r2SCAN+rVV10 predicts that a Sb atom (in C2H6O2Sb; bonded to 2 O, and to O of the surface) of the adsorbed product of the step O-Sb(OEt)2* + H2O → O-Sb(OH)(OEt)* + EtOH (earlier: Sb(OEt)3 binds at O-H and loses OEt as EtOH) on (101) surface of α-cristobalite SiO2 with a single-silanol density of 4.9 nm⁻² (coverage 0.61 × 10¹⁴ cm⁻²) (remark: the product may have lower forms) has a bond distance R(Sb–O) of 1.96 Å, a length of the Sb-O bond to the substrate of 1.93 Å and a vertical distance above the highest heavy atom of the adsorbate-free surface of 1.5 Å.